SrCaPb2Te4 [Imma], Imma order with 62% unlike pairs by HSEsol (remark: doubtful: it includes the strain energy of another functional's geometry) → total energy with respect to the P2/m-ordered phase -7.324 meV/atom
ordered Sc0.75Al0.25N [R-3m, #166] by DFT-PBEsol → total energy with respect to the P2/m-ordered phase -36.93 meV/atom